compound, system, method, remark, ¹⁷O isotropic hyperfine coupling constant [MHz], electron–nuclear dipolar coupling constant T for ¹⁷O (A∥ = A_iso + 2T) [MHz]
sinoite (disilicon dinitride oxide), "P–Al defect pair (P_Si–Al_Si), charge +1, spin 1/2, about C1 symmetry, nucleus: O with 2 Si at 1.61 to 1.64 Å, 2.65 Å from the atom with the most spin", r²SCAN on HSE06 geometries, in a test radical the isotropic part was over 25% off the all-electron value, -9.82, -5.24